Computed values

PBEsol run on Al adatom on Al3Li(110) (L12 structure, Al/Li-terminated), top atoms shifted to the lowest form found in the cut's own cell (remark: the same calculation in r2SCAN missed its lab check on pure metals' adatoms; its lowest form is Al on Li's site plus Li adatom; this form of the face wouldn't be stable in equilibrium) finished: transition-state energy above the lowest-lying metastable state on the migration path across [001] = 0.30 eV